DFT results

crystal & symmetry & system & functional & result \\
\hline
Mn5CoO12 & C2/m, No. 12 & T/K = 600 & r2SCAN+U+rVV10 & force from third-order IFCs as % of that from second-order IFCs at classical thermal displacements 18; 4ph percentage of the scattering rate of heat-carrying modes 7 \\
AuCuF6 & P2_1/c, No. 14 & T/K = 300 & DFT (r2SCAN) & force from third-order IFCs as % of that from second-order IFCs at classical thermal displacements 21; 4ph percentage of the scattering rate of heat-carrying modes 9; off-diagonal contribution to lattice thermal conductivity in percent 11 \\